DFT results

We ran HSE06-D3(BJ)//r2SCAN+rVV10 on the etch step (*Si)2(*SiH)Si• + CH2F2(g) → (*Si)2(*SiH)SiF + CH2F(g) (the dangling bond taking F from CH2F2) on hydrogen-passivated Si(100)-2×1 surface with one hydrogen atom on each dimer atom (periodic slab with a lateral area of 1.18 nm²) (remark: its k-points omit Γ, so the gap may be too wide) and found that its E$_{LUMO}$ − E$_{vac}$ of the slab (after the step, any gaseous product desorbed) is -3.61 eV.